## Pb3SeTe2 in Immm, +2% biaxial strain in the (001) plane, other dimensions held
HSE results
calculated direct band gap: 1.066 eV
E(ε) − E(0): 8.185 meV/atom
avg. in-plane stress (+ = tension): 1.905 GPa

## monoclinic CdZn2HgSSe3 in Cm, -0.75% (001) biaxial strain
r²SCANh results
calculated direct band gap: 1.315 eV

## tetragonal CdBeO2 in I-42d, P = 3 GPa
GW (G0W0 from r²SCAN) results
calculated direct band gap: 3.251 eV

## orthorhombic CdMgY2Cs2Se6 in Amm2
r²SCAN0 results
calculated direct band gap: 4.412 eV

## rhombohedral ordered ZnSe0.6Te0.4 in R3m
HSEsol+SOC results
calculated direct band gap: 1.106 eV

## TiGeO4 in I-4m2
HSE results
calculated direct band gap: 4.328 eV

## orthorhombic As2S3 in Pnma, lattice parameters set to Sb2S3 values
HSE06+D3(BJ) results
calculated direct band gap: 1.404 eV
lab value: unstrained As2S3 (phase not stated): smallest direct gap = 2.9 eV (single crystal, optical absorption and reflectivity)

## rhombohedral BiNaSeTe in R3m
r²SCAN results
calculated direct band gap: 1.731 eV